First-principles data

Crystal  Case  Functional  Remark  Electron barrier (interface that the polarization points away from) [eV]  Electron barrier (interface that the polarization points toward) [eV]  Hole barrier (interface that the polarization points away from) [eV]  Hole barrier (interface that the polarization points toward) [eV]
MFM capacitor at V = 0 (film: Pca21 Hf0.5Zr0.5O2 (001), both electrodes: Mo (110))  8 cation planes thick, ordered alloy, bcc Mo strained to fit the film, single domain, polarization counted from cubic fluorite, with Si in place of all the outermost cations at its top interface, polarized toward the top interface  RPBE on r2SCAN+rVV10 geometries  the same calculation in HSE06 missed its lab check; an interface reacted  1.35  0.74  2.78  3.39